According to r²SCAN-D4//ωB97X-D3(BJ), the gas-phase DEA reaction SiClI2 + e⁻ → SiClI⁻ + I (remark: not checked against measurements) has a thermochemical threshold Eth(0 K) of 0.11 eV.